First-principles data

At the PET-OMat-S (machine-learned potential) level, AuSnSb₂(100) surface (Cmmm, No. 65) (thickness t = 8.8 Å) shows a specific surface energy of 0.33 J/m2. According to HSE06, the (100) surface of YB2C (Pbam) (10.0 Å film) has a density of states N(E) averaged over approximately E_F ± 0.2 eV of 0.161 states/eV per atom. At the HISS level, Sc3Cu (Immm) shows a density of states N(E) averaged over approximately E_F ± 0.2 eV of 0.671 states/eV per atom and an average band velocity magnitude at E_F of 3.852 10⁵ m/s. At the HSE06 level, Y3RhO7 (C2221) shows a highest spin moment of any atom of 1.260 μB.